First-principles data

amorphous ZnSnO3 network, reaction Sn-O + HF → Sn-F + H-O of one molecule with one Sn-O bond, at one 2 Å bond picked for a low transition state, with the attacked Sn bonded to 5 O, and the leaving O to 2 Sn and 1 Zn at angles of 126° and 132° to the bond / PBE0-D3(BJ) on r2SCAN+rVV10 geometries (remark: a learned potential made the glass; the molecule falls apart with no barrier; the attacked bond doesn't fully break) / calculated Γ-point electronic gap of the cell in the reaction's final state 3.17 eV
a 3-atom Pd cluster on monolayer 1T-PtSe2, lowest flat-lying form / r2SCAN+rVV10 / minimum Pd–Pd distance within the cluster 2.85 Å / d_min(Se_surf) 2.45 Å / overall charge state of the cluster from Bader charge analysis 0.22 e / net spin magnetisation of the cluster by Hirshfeld partitioning 0.0 μB / E_adh (vs. isolated cluster at its as-adsorbed geometry, positive if bound) 5.58 eV
In-Ga-Zn oxide (amorphous, 1:4:1 metal atomic ratio), In atom (bonded to 6 O; 2.82 Å from the defect) at interstitial H (charge -1; as a hydroxyl; nearest metals Ga at 2.4 Å, Ga at 2.7 Å, In at 2.8 Å, In at 3.0 Å and Ga at 3.1 Å) / r2SCAN (remark: not checked against measurements; a learned potential made the glass; metals trap two of the electrons, and in HSE06 such forms are almost never as stable as charge +1; without the cell's charged background, about 0.2 eV higher per unit of positive charge; with the core hole its sign may differ) / initial-state ΔBE(In 1s) vs. the In mean in the defect-free film -0.25 eV / initial-state In 1s core-level shift (CLS) from the same atom's binding energy in the pristine structure -0.21 eV
Na_1 on clean MgO(100) / transition-state theory on rev-vdW-DF2 with r2SCAN+rVV10's prefactor (remark: the same calculation in r2SCAN+rVV10 missed its lab check on barriers; only a scale, as the barrier is under 3 kT) / Γ_hop per path in the easiest direction at 250 °C 4e+11 s⁻¹ / Γ_hop per path in the easiest direction at 400 °C 7e+11 s⁻¹
anatase TiO2 (I41/amd), Co on Ti's site, net spin 3 μB at charge +2 and 2 μB at charge +1, in a metastable form at charge +1 / DD-r2SCAN (remark: the same atoms are lower as another defect; the spin is unsure; the host itself traps this carrier about as well) / (+2/+1) thermodynamic transition level above the valence band edge 1.07 eV / (+2/+1) thermodynamic transition level below the conduction band edge 2.90 eV
HfZrO4 (Pc), La on Hf's site next to W on Hf's site, polar orthorhombic phase, Hf and Zr in alternate (001) planes, charge -1, spin 1, about C1 symmetry, nucleus: Hf with 7 O at 2.04 to 2.24 Å, 3.46 Å from the atom with the most spin / r2SCAN on HSE06 geometries (remark: hardly checked against measurements for such a metal; the isotropic part lacks core polarization) / ¹⁷⁷Hf isotropic hyperfine parameter a_iso 6.99 MHz / ¹⁷⁷Hf anisotropic hyperfine parameter b (A∥ = a + 2b) 0.28 MHz
the aqueous cleavage of the Si-Si bond of SiH3-SiH3 (a cluster model of silicon) by F⁻, 6 further explicit waters, etchant at 1 mol/L, associative path / PBE0-D3(BJ)/SMD//B3LYP-D4 (remark: this method missed its lab check; the change with temperature is unreliable; rough, as its top isn't a saddle) / common logarithm of the transition-state theory (TST) rate per bond per second in 1 molar etchant at 80 °C -2.0
zincite (ZnO), defect pair of zinc-site silicon and zinc-site lithium, charge +1, Cs symmetry, atom: the defect's Li, with 4 O as neighbours / r2SCAN (remark: further local modes may be missing) / maximum eigenvalue of the atom's 3×3 on-site Hessian block (all other atoms frozen) 5.97 eV/Å² / self-force constant along the middle principal axis with the rest of the lattice frozen 5.38 eV/Å² / lowest eigenvalue of the single-atom Hessian (all other atoms frozen) 2.95 eV/Å²
chlorinated α-Al2O3(0001), with 5.1 terminal Cl and 5.1 bridging OH per nm², reaction O-H* + SiCl4 → O-SiCl3* + HCl (first ligand exchange), 1.37 nm² cell / transition-state theory on RPBE//r2SCAN+rVV10 (remark: r2SCAN+rVV10 missed its lab check on barriers) / log10 of the barrier-crossing rate in s⁻¹ per vacant site from the gas phase at 100 °C and 1 Torr -57.9 / log10 of the barrier-crossing rate in s⁻¹ per vacant site from the gas phase at 200 °C and 1 Torr -45.6 / log10 of the barrier-crossing rate in s⁻¹ per vacant site from the gas phase at 300 °C and 1 Torr -37.5 / log10 of the barrier-crossing rate in s⁻¹ per vacant site from the gas phase at 400 °C and 1 Torr -31.8
amorphous form of Ga2O3, O vacancy with one H 2.1 Å away (charge 0; as H on metal; the missing O was bonded to 3 Ga; the metals nearest to the vacant site are Ga at 1.1 Å, Ga at 1.8 Å, Ga at 3.0 Å, Ga at 3.5 Å and Ga at 3.7 Å) / HSE06 (remark: not checked against measurements; a learned potential made the glass) / energy above the average of the two neighbouring charge states (positive values indicate a form that is never stable) 1.27 eV
alpha-quartz GeO2 (No. 152), germanium-site silicon, charge 0, C2 symmetry, atom: the defect's Si, with 4 O as neighbours / r2SCAN / maximum eigenvalue of the atom's 3×3 on-site Hessian block (all other atoms frozen) 48.6 eV/Å² / self-force constant along the middle principal axis with the rest of the lattice frozen 44.1 eV/Å² / lowest eigenvalue of the single-atom Hessian (all other atoms frozen) 42.7 eV/Å²
wurtzite GaN with Mg on 8.33% of the cation sites and Si on 8.33% of the cation sites, (0001) film at -2% biaxial strain, one quasi-random Ga40Mg4Si4N48 cell, uniform polarization reversal through the layered hexagonal structure / r2SCAN+rVV10 / average anion displacement relative to the cations 1.336 Å / path-averaged Z* per anion -2.92 e